First-principles data

[DD-PBE0 on HSE06 geometries] monoclinic HfO₂ [P2₁/c], interstitial lithium complexed with a substitutional nitrogen impurity at the oxygen site, charge -1, spin 1/2, on the O site with 4 Hf at a mean 2.20 Å, about C1 symmetry, nucleus: O with 4 Hf at 2.10 to 2.27 Å, 2.22 Å from the atom with the most spin (remark: this charge is never the stable one; the sign means little, as η is near 1): nuclear quadrupole coupling constant of ¹⁷O = -0.41 MHz
[r2SCAN on HSE06 geometries] HfZrO4 [Pc], F on O's site next to Y on Zr's site, polar orthorhombic phase, Hf and Zr in alternate (001) planes, charge -1, spin 1/2, on the O site with 1 Hf and 2 Zr at a mean 2.11 Å, about C1 symmetry, nucleus: O with 2 Hf at 2.14 to 2.18 Å and 2 Zr at 2.14 to 2.18 Å, 2.18 Å from the atom with the most spin (remark: this charge is never the stable one): nuclear quadrupole coupling constant of ¹⁷O = -0.86 MHz, Voronoi spin population of the atom = 0.075 electrons
[r2SCAN on HSE06 geometries] alpha-Al2O3 [R-3c], C on Al's site next to F on O's site, charge +1, spin 1/2, about C1 symmetry, nucleus: O with 1 C at 1.40 Å and 3 Al at 1.98 to 2.19 Å, 1.4 Å from the atom with the most spin: nuclear quadrupole coupling constant of ¹⁷O = -8.99 MHz, Voronoi spin population of the atom = 0.062 electrons
[HSE06] monoclinic ZrO₂ [P2₁/c], missing oxygen atom complexed with a substitutional titanium impurity at the zirconium site, charge -1, spin 1/2, on the O site with 3 Zr at a mean 2.09 Å, about C1 symmetry, nucleus: O with 2 Zr at 2.03 to 2.12 Å and 1 Ti at 2.04 Å, 2.04 Å from the atom with the most spin (remark: the sign means little, as η is near 1): nuclear quadrupole coupling constant of ¹⁷O = -0.65 MHz, asymmetry of the EFG tensor = 0.92
[r2SCAN on HSE06 geometries] anatase TiO₂, substitutional manganese impurity at the titanium site, charge -2, spin 5/2, about D2d symmetry, nucleus: O with 2 Ti at 1.86 to 1.87 Å and 1 Mn at 2.19 Å, 2.19 Å from the atom with the most spin, mean of 2 alike (remark: the sign means little, as η is near 1): nuclear quadrupole coupling constant of ¹⁷O = 1.02 MHz
[DD-PBE0 on HSE06 geometries] monoclinic Ga₂O₃, substitutional rhodium impurity at the gallium site, charge +2, spin 1, on the Ga site with 6 O at a mean 2.00 Å, about Cs symmetry, nucleus: O with 1 Rh at 1.91 Å and 2 Ga at 1.91 Å, 1.91 Å from the atom with the most spin (remark: the sign means little, as η is near 1): nuclear quadrupole coupling constant of ¹⁷O = 5.06 MHz
[r2SCAN on HSE06 geometries] alpha-quartz SiO2 [P3221], C on Si's site next to interstitial Li, charge 0, spin 1/2, about C1 symmetry, nucleus: O with 1 C at 1.40 Å, 1 Si at 1.66 Å and 1 Li at 1.98 Å, 1.4 Å from the atom with the most spin: nuclear quadrupole coupling constant of ¹⁷O = -8.95 MHz, Voronoi spin population of the atom = 0.068 electrons
[PBEsol on HSE06 geometries] zircon-type HfSiO₄, substitutional yttrium impurity at the hafnium site complexed with a substitutional fluorine impurity at the oxygen site, charge +1, spin 1/2, about Cs symmetry, nucleus: O with 1 Si at 1.60 Å and 2 Hf at 2.14 to 2.30 Å, 2.66 Å from the atom with the most spin, mean of 2 alike (remark: the sign means little, as η is near 1): nuclear quadrupole coupling constant of ¹⁷O = -2.00 MHz